With DD-PBE0 on HSE06 geometries, we obtain for an Y substitutional on Ge (Y<sub>Ge</sub>) in quartz-type germanium dioxide (charge 0, spin 1/2, about C1 symmetry, nucleus: Ge with 4 O at 1.73 to 1.81 Å, 1.81 Å from the atom with the most spin) (remark: a lower, rearranged state exists) a ⁷³Ge quadrupolar coupling constant of -21.1 MHz and a net spin within the atom's Voronoi cell of -0.008 electrons.